{"compound": "Rb2SiSb2", "space_group": "Ibam", "system": "+1% biaxial strain in the (010) plane", "method": "SOGGA", "volume [Å³ per atom]": 38.4}
{"compound": "NaAlSnPbO6", "space_group": "R3", "method": "mBEEF", "volume [Å³ per atom]": 11.8}